Calculations on the gas-phase dissociation SiCl2(NiPr2)⁺ → SiCl2 + NiPr2⁺ (rearranged) with ωB97M-V//ωB97X-D3(BJ) (remark: not checked against measurements) yield an energy change on dissociation at 0 K of 0.85 eV.
Calculations on the gas-phase reaction GaMe2(tBu) → GaMe2 + tBu with a collision-limit estimate on CCSD(T)//PBE0-D3(BJ) (remark: not checked against measurements) yield an upper limit of log10 k∞ (k∞ in s⁻¹) at 200 °C of -11.6, an upper limit of log10 k∞ (k∞ in s⁻¹) at 300 °C of -6.3 and an upper limit of log10 k∞ (k∞ in s⁻¹) at 400 °C of -2.5.
Calculations on the reaction Mo(cht)(CO)3 → Mo(cht)(CO)2* + CO (Mo(cht)(CO)3 = tricarbonyl(cycloheptatriene)molybdenum) at a full inhibitor layer of trimethoxy(propyl)silane (bound by Si(nPr)(OMe)3 + H* → SiC5H13O2* + CH4O; 2.8 per nm²) on amorphous SiO2 with 4.1×10¹⁴ OH/cm² (at a gas pressure of 10 Pa, in a 1.45 nm² simulation cell) with transition-state theory on HSE06-D3(BJ)//r2SCAN+rVV10 (remark: not checked against measurements; a structure isn't fully relaxed; from a constrained structure, not a true saddle; one patch of a glass that a learned potential made; the final products' energy is unknown; the slab has a lower form; with estimated vibrations) yield a log10 of the net turnover frequency in s⁻¹ at 150 °C, neglecting competing reactions of -53.8, a log10 of the net turnover frequency in s⁻¹ at 250 °C, neglecting competing reactions of -43.7 and a log10 of the net turnover frequency in s⁻¹ at 350 °C, neglecting competing reactions of -36.9.
With harmonic transition-state theory on r2SCAN+rVV10//rev-vdW-DF2, we obtain for CC(O)CC(C)O(ads) → CC(C)O(ads) + CCO(ads) on Mo(321) (remark: the same calculation in rev-vdW-DF2 missed its lab check on barriers) a log10 k_fwd (s⁻¹) at 200 °C of 1.6, a log10 k_fwd (s⁻¹) at 300 °C of 3.7, a log10 k_fwd (s⁻¹) at 400 °C of 5.2 and a log10 of the reverse rate coefficient in s⁻¹ per surface site at 300 °C, for unit coverages of the reacting species of 0.8.
Calculations on Zr on Al's site in alpha-Al2O3 (R-3c) (charge +1) with DFT (PBEsol) yield a Zr-O bond length (3 nearest O atoms) of 1.97 Å, a radial force constant k_r between Zr and each of its 3 nearest O neighbours of 15.9 eV/Å², a d(Zr–O) for the 4th–6th nearest O atoms of 2.15 Å and a bond-stretching force constant k between Zr and its 4th through 6th closest O atoms of 4.7 eV/Å².
Calculations on a Ga interstitial defect in A-La2O3 (at the lowest point of the migration energy curve) with DFT (PBEsol) (remark: a rival form or path lies close; not checked against measurements) yield a lowest principal value of the defect elastic dipole, q = +1, Fermi energy at the valence-band maximum (expansion positive) of 9.0 eV, a median eigenvalue of P_ij for q = +1 and E_F = E_v (positive = lattice expansion) of 9.3 eV and a largest eigenvalue of the defect force-dipole tensor at charge +1, with the Fermi level at the valence band edge (positive when the defect expands the lattice) of 15.0 eV.
With ωB97M-V//ωB97X-D3(BJ), we obtain for the gas-phase dissociation HfF4⁺ → HfF3⁺ + F (remark: not checked against measurements) an energy change on dissociation at 0 K of 0.90 eV.
Calculations on the transformation of H2O plus Ge(OH)3(SiH3) into Ge(OH)4 plus SiH4 under aqueous conditions (1 M undissociated species in pure water, implicit solvent only) with r2SCAN-D4/SMD//B3LYP-D4 (remark: checked against only a few measurements) yield a ΔG_rxn at 25 °C of -29.5 kJ mol⁻¹.
Calculations on a single W adatom on the Ir(111) surface (unreacted adsorbed state) with RPBE (remark: the same calculation in r2SCAN+rVV10 missed its lab check) yield a binding energy relative to the free atom (positive = bound) of 6.13 eV.
With rev-vdW-DF2, we obtain for XeF2 on Ru(0001) with one hcp-hollow O per four surface Ru atoms in a (2×2) arrangement (coverage 0.99 per nm², reacted: split into Xe (on Ru) and 2 × F (on Ru), 2 Xe-F bonds opened) a shortest F(adsorbate)-Ru(surface) bond length of 1.94 Å.
Calculations on [Hf(C2O4)(OH)3(H2O)]− in water (distorted octahedral, singlet, ligand bound by 2 carboxyl O; ligand, in any protonation state: oxalate) with B3LYP-D4/C-PCM with no outer waters yield an O-H bond distance (most positive H) of 0.971 Å, a zero-point energy (ZPE) of 224.9 kJ mol⁻¹ and a coordination number of hafnium of 6.
With HSE06 (relaxed in HSE06), we obtain for interstitial H in amorphous In-Zn oxide (In:Zn = 1:3) (remark: a learned potential made the glass; not checked against measurements; only 7 of 28 sites gave a value; in r2SCAN it would probably ionise first at some sites; a larger cell would probably lower r2SCAN's barrier at most sites) a site-to-site standard deviation of the minimum single-hop barrier from metal-bound H to a hydroxyl, q = -1 of 0.38 eV.
With LC-ωPBE-D3(BJ)/SMD//B3LYP-D4, we obtain for the H3PO4-aided reaction of Si(NH2)3-NHSiH3 (SiN cluster model) with liquid water to break the Si-N bond (1 M etchant, 3 more waters treated explicitly, associative channel) (remark: this method missed its lab check; the change with temperature is unreliable; probably overstates the barrier, as another protonated group would leave first; ωB97M-V's Si-N barriers are far below those from measured etch rates) a decadic logarithm of the Eyring–Polanyi rate per bond in s⁻¹ at 80 °C with etchant at 1 mol dm⁻³ of -0.3 and a decadic logarithm of the Eyring–Polanyi rate per bond in s⁻¹ at 160 °C with etchant at 1 mol dm⁻³ of 2.3.
Calculations on the reaction SiMe2(tBu)(NMe2) → C8H20NSi* + H* (by C-H scission; SiMe2(tBu)(NMe2) = (tert-butyl)(dimethylamino)dimethylsilane) on clean Cu(111) surface (A = 0.88 nm² per cell) with r2SCAN+rVV10 yield a Bader charge of the reacting C atom at the transition state of 0.55 e and a Bader charge of the reacting H atom at the transition state of -0.28 e.
Calculations on gaseous Ta(OEt)2 (name: diethoxotantalum) with ωB97M-V without VV10//ωB97X-D3(BJ) (remark: not checked against measurements; a ground state's spin is unsure) yield a mean static electronic polarizability volume α′ of 18.5 Å³.
With DFT (PBEsol), we obtain for a single Ir adatom on clean InP(110) (remark: the same calculation in r2SCAN+rVV10 missed its lab check on metal adatoms; the adatom is metastable, as it's lower once it enters or rearranges the surface; it lies within the top layers, so is no ordinary adatom) an adsorption energy relative to the free atom (negative = bound) of -6.233 eV.